amorphous SiO₂ film surface with an areal OH density of 4.1/nm², reaction O-[C4H12NSi]* + HfCp(OMe)3 → O-Hf(C5H5)(OMe)2* + [C4H12NSi]OMe (HfCp(OMe)3 = (cyclopentadienyl)trimethoxohafnium) at a full inhibitor layer of bis(dimethylamino)dimethylsilane (bound by SiMe2(NMe2)2 + H* → SiC4H12N* + C2H7N; 2.1 per nm²), less one molecule per cell,, 1.45 nm² cell, gas at 10 Pa
functional: transition-state theory on HSE06-D3(BJ)//r²SCAN+rVV10
remark: not checked against measurements; from a constrained structure, not a true saddle; one patch of a glass that a learned potential made; the reference layer relaxed to a lower form; the slab has a lower form; with estimated vibrations
log10 of the net rate per site in s⁻¹, ignoring competing reactions (150 °C): -15.6
log10 of the net rate per site in s⁻¹, ignoring competing reactions (250 °C): -13.7
log10 of the net rate per site in s⁻¹, ignoring competing reactions (350 °C): -12.3

amorphous Si₃N₄ with 4.3 NH₂ and 4.3 NH per 100 Å² of surface, reaction N-H* + MoO2(acac)2 → N-MoO2(acac)* + Hacac (MoO2(acac)2 = bis(acetylacetonato)dioxomolybdenum) at a full inhibitor layer of acetic acid (bound by AcOH + NH2* → C2H3O2* + NH3; 4.3 per nm²), less one molecule per cell,, 1.16 nm² cell, gas at 10 Pa
functional: transition-state theory on optB88-vdW//r²SCAN+rVV10
remark: not checked against measurements; crowded by its periodic images; its edge-sharing tetrahedra may be unusually reactive; one patch of a glass that a learned potential made; the slab has a lower form; with estimated vibrations
log10 of the net rate per site in s⁻¹, ignoring competing reactions (150 °C): -6.5
log10 of the net rate per site in s⁻¹, ignoring competing reactions (250 °C): -5.7
log10 of the net rate per site in s⁻¹, ignoring competing reactions (350 °C): -5.4